Simulation summary

r²SCAN on HSE06 geometries gives a nitrogen–boron divacancy (V<sub>N</sub>–V<sub>B</sub>) in hexagonal BN (at the measured lattice, charge -1, spin 1/2, about C2v symmetry, nucleus: B with 3 N at 1.44 to 1.47 Å, 2.87 Å from the atom with the most spin, mean of 2 alike) (remark: in a test radical the isotropic part was over 25% off the all-electron value) an isotropic hyperfine parameter a for ¹¹B of -1.81 MHz and a ¹¹B anisotropic hyperfine constant b (A∥ = a + 2b) of 0.72 MHz.